When the nickel zinc germanide Ni2Zn2Ge [P-3m1] is calculated with LDA (remark: doubtful: it includes the strain energy of another functional's geometry), the ΔHf is -0.3 eV per atom.
We ran r²SCAN on HfPt3Zr4N2 [Fmmm] and found that its ΔHf is -0.5 eV per atom.